Calculated properties

Compound & Space group & System & experimental value & Method & Remark & Result \\
\hline
ZrCoAl$_5$ & #123 & - & - & PBEsol & - & mean atomic volume 15.8 Å^3/atom \\
Pt$_2$AgCu$_5$ & #139 & - & - & HSE06 & - & ΔE$_f$ -0.12 eV/atom \\
CsRbLiInH$_6$ & #156 & - & - & PBEsol & - & average electron effective mass 0.44 m0 \\
In2NSb & P3m1 & on the lattice of In2NAs & - & r2SCAN & - & lowest optical phonon frequency at Γ (imaginary shown as negative) -27.46 cm^-1 \\
Mg5SSe4 & Immm & - & - & PET-OMat-S (machine-learned potential) & - & Voigt–Reuss–Hill shear modulus 42.14 GPa; aggregate Young's modulus Y (VRH) 103.5 GPa; Voigt-Reuss-Hill Poisson ratio ν$_{VRH}$ 0.228; polycrystalline longitudinal sound velocity 5.575 km/s; shear sound speed (polycrystalline) 3.311 km/s; Θ$_D$ (elastic) 400.3 K \\
ordered In$_{0.75}$Al$_{0.25}$Sb & #25 & - & - & HSE06 & - & highest Γ-point phonon frequency of the simulation cell 307.6 cm^-1 \\
CaNiSn$_3$ & #107 & - & - & r2SCAN & - & ΔE$_f$ -0.36 eV/atom \\
RbCuSe & #139 & - & - & PBEsol & without LO-TO splitting & maximum zone-center phonon frequency (no LO-TO splitting) 333 cm^-1 \\
GaAlNAs & #9 & - & - & DD-RSH-CAM & - & theoretical direct gap E$_g$,dir 2.047 eV \\
LiHfCu$_4$ & #216 & - & - & LAK & doubtful: it includes the strain energy of another functional's geometry & ΔE$_f$ -0.03 eV/atom \\
ordered CuInTe$_{1.5}$S$_{0.5}$ & #5 & - & - & PET-OMAD-S (machine-learned potential) & - & bulk elastic modulus 53 GPa \\
Ca$_4$AgAu$_3$P$_4$ & #44 & - & - & PBEsol & - & average DOS within approximately ±0.4 eV of the Fermi level 0.219 states/eV per atom; highest Γ-point phonon frequency of the simulation cell 329.7 cm^-1; excess enthalpy over a mechanical mixture of P63/mmc CaAuP and P63/mmc CaAgP 2.431 meV atom⁻¹ \\
Mg$_2$ScTi$_3$C$_2$Sn$_2$ & #69 & - & - & HSE06 & - & average DOS within approximately ±0.4 eV of the Fermi level 0.476 states/eV per atom; highest Γ-point phonon frequency of the simulation cell 624.0 cm^-1; excess enthalpy over a mechanical mixture of P4/mmm MgSc$_2$CSn and P4/mmm MgTi$_2$CSn 23.23 meV atom⁻¹ \\
EuGe2-type BaSi$_2$ & - & -2.25% biaxial strain in the (11-20) plane & - & r2SCAN & doubtful & ρ$_{0λ}$ averaged over transport directions 23.88 10⁻¹⁶ Ω m² \\
CoNiAgAl & #25 & - & - & r2SCAN+rVV10 & - & mean atomic volume 13.1 Å^3/atom \\
ordered SnS$_{1.5}$Se$_{0.5}$ & #156 & - & - & r2SCAN+D3(BJ) & doubtful: it relaxed to a cell whose proportions differ from the given one's by over 8% & ΔE$_f$ -0.23 eV/atom \\
BaMg$_2$Cu$_2$ & #139 & - & - & PET-MAD-S 1.6 (machine-learned potential) & - & single-crystal elastic constant C44 19.10 GPa; Voigt-Reuss-Hill Poisson ratio ν$_{VRH}$ 0.343; polycrystalline longitudinal sound velocity 3.649 km/s; shear sound speed (polycrystalline) 1.783 km/s; Θ$_D$ (elastic) 208.3 K \\
LiTaIrAl & F-43m & at 12 GPa & - & rSCAN & - & theoretical energy gap 0.33 eV \\
MnRh$_2$Al$_3$ & #123 & - & - & PBEsol+SOC & - & net magnetic moment μ 0.36 μB/atom \\
ordered Ga$_{0.4}$Al$_{0.6}$P$_{0.6}$As$_{0.4}$ & #160 & +1% biaxial strain in the (0001) plane & - & TASK & - & theoretical energy gap 2.21 eV \\
SrSiO$_3$ & #221 & - & SrSiO3 (C2/c): formation enthalpy = -1633.9 kJ/mol (298 K) & PBEsol & - & ΔE$_f$ -2.91 eV/atom \\
Mg$_2$VO$_3$ & #71 & - & - & MGGAC & doubtful & hole effective mass (harmonic mean over directions) 3.524 m0 \\
TaIrRuAl & #160 & - & - & AM05 & doubtful: it includes the strain energy of another functional's geometry & ΔE$_f$ -0.62 eV/atom \\
VC & Cmcm & - & VC (Fm-3m): formation enthalpy = -100.9 kJ/mol (298 K) & PET-OMat-S (machine-learned potential) & - & ΔE$_f$ -0.05 eV/atom \\